Computed values

According to r²SCAN, the (1 1 0) surface of NiCo4Fe5 (No. 83) (8.8 Å film) has a net magnetic moment μ of 2.34 μB per atom.
At the MS-PBEl level, IrNi3Pd2 (Amm2) shows a net magnetic moment μ of 0.58 μB per atom.
According to PBEsol+SOC, the (100) surface of CaCoMnGe2 (I-4m2) (3.9 Å film) has a net magnetic moment μ of 0.79 μB per atom.
According to GGA-PBEsol, a (001) film of Sr2Sn (about 10 Å thick, with Eu for the outermost Sr) has a net magnetic moment μ of 1.17 μB per atom.
According to r²SCAN+D3(BJ)-ATM, the (0 1 0) surface of RhCs4O4 (No. 12) (9.9 Å film) has a net magnetic moment μ of 0.33 μB per atom.
According to GGA-PBEsol, CrGaInScO6 (No. 146) has a net magnetic moment μ of 0.30 μB per atom.
According to BEEF-vdW, NiYF5 (No. 15) (remark: not the ground state) has a net magnetic moment μ of 0.29 μB per atom.
According to HSE, a (0001) film of cobalt (about 10 Å thick, with Rh for the outermost Co) has a net magnetic moment μ of 1.38 μB per atom.
At the HSE level, RuCa4O6 (No. 167) shows a net magnetic moment μ of 0.18 μB per atom.
At the GGA-PBEsol level, the (1 1 0) surface of AlCuAuMn (No. 216) (4.3 Å film) shows a net magnetic moment μ of 1.08 μB per atom.
According to HSE, ferric oxide (No. 167) (remark: doubtful: the run may have ended in a false, metastable or unconverged electronic or spin state) has a net magnetic moment μ of 0.40 μB per atom. In the lab, it shows a saturation moment per atom of 0.002 μB (α (hematite), in a saturating field, along perpendicular to [111], weak ferromagnetic moment of canted antiferromagnet).
At the HSE level, a (110) film of CuTiZr (about 9 Å thick, with Li for the outermost Cu) shows a net magnetic moment μ of 0.40 μB per atom.
At the DFT-LDA level, the (11-20) surface of TiIr2RhAl4 (R-3m) (10.7 Å film) (remark: not the ground state) shows a net magnetic moment μ of 0.04 μB per atom.
According to r²SCAN, the (10-10) surface of AlCrTaC (No. 186) (10.3 Å film) has a net magnetic moment μ of 0.51 μB per atom.
At the GGA-PBEsol level, a (100) film of Ni2PdCoFe2 (about 11 Å thick (on the ordered crystal's own axes), with Au for the outermost Ni) shows a net magnetic moment μ of 1.41 μB per atom.
According to GGA-PBEsol, LaCe2In2 (Imm2) has a net magnetic moment μ of 0.26 μB per atom.